1. RbBi2 (space group Fd-3m): r2SCAN+rVV10 volume 36.3 Å³/atom
2. KNa2B3O6 (space group C2): r2SCAN volume 12.0 Å³/atom
3. Tm3ScTe6 (space group C2/m): r2SCAN volume 32.9 Å³/atom
4. ScNi4As2 (space group P42/mnm): PBE volume 13.5 Å³/atom
5. Cs5ScTe8 (space group I-4): r2SCAN+rVV10 volume 47.8 Å³/atom
6. PdHg2 (space group Fm-3m): PBEsol volume 21.4 Å³/atom
7. Ba2Pd3Ge5 (space group Ibam): r2SCAN volume 21.3 Å³/atom
8. HfZrSn (space group I4/mmm): r2SCAN volume 22.6 Å³/atom